Compound & Symmetry & Case & Theory & Surface energy [J/m2] \\
\hline
V3C & Pmmn & (100) surface, 10.4 Å film & r2SCAN meta-GGA & 2.84 \\